interstitial F at the coincidence interface of C54 TiSi2(001) with N-terminated TiN(111), one solute atom per 1.38 nm², matched at 7:19 surface cells, rotated by 4.2°, TiN strained by -3.1% and -3.6%, with a the shortest axis and c the longest
functional: RPBE
remark: not checked against measurements; an idealized interface, with no sites tried inside the TiN
interstitial segregation energy from bulk TiSi2 at the lowest-energy segregation site (negative if exothermic): -2.69 eV